Sr3PtCu in P21/m by DFT (r2SCAN) => volume per atom 33 A^3/atom
Mg3MnO4 in I4/mmm, #139 by r2SCAN+U => Pugh's ratio B/G 1.47, longitudinal wave speed c_L 8.74 km s⁻¹, transverse sound velocity 5.22 km s⁻¹, v_m 5.78 km s⁻¹, Debye temperature 804 K, minimum lattice thermal conductivity 2.3 W/mK
C18H14BrNO2S in P-1, #2 by r2SCAN+rVV10 => average Bader volume of C 10.3 Å³, average Bader volume of H 6.3 Å³, average Bader volume of O 16.4 Å³, average Bader volume of N 15.2 Å³, average Bader volume of S 23.0 Å³, average Bader volume of Br 35.9 Å³
MgSnP2O7 in P21/c, #14 by r2SCAN shifted to the HSE06 gap => RI (long-wavelength limit) 1.77, ion-clamped dielectric constant 3.13, index of refraction n for 589 nm light 1.80, Δn (long-wavelength limit) 0.033, birefringence value (Δn) at λ = 589 nm 0.046, Abbe no. 30
CsTl2In3F12 in R-3m, #166 by DFT (r2SCAN) => In 5s electron count per atom (filled states) 0.4, indium 5s band centre (filled states only, valence band top at zero) -5.12 eV, In 5p electron count per atom (filled states) 0.5, indium 5p band centre (filled states only, valence band top at zero) -3.40 eV, F 2p electron count per atom (filled states) 5.6, fluorine 2p band centre (filled states only, valence band top at zero) -2.25 eV
hexagonal lithium cadmium borate by r2SCAN shifted to the HSE06 gap => n_o(589 nm) 1.78, index of refraction along c at a wavelength of 589 nm 1.72
Prussian blue analogue CsMnCr(CN)6 by DFT (r2SCAN) => average Cs Bader charge 0.93 e, average Mn Bader charge 1.63 e, average Cr Bader charge 1.66 e, average C Bader charge 0.77 e, average N Bader charge -1.47 e
NiCu5Au4 in P4/mmm, #123 by DFT (r2SCAN) => partial DOS of Ni 3d states at E_F per eV and Ni atom 0.73, partial DOS of Cu 3d states at E_F per eV and Cu atom 0.11, partial DOS of Au 5d states at E_F per eV and Au atom 0.086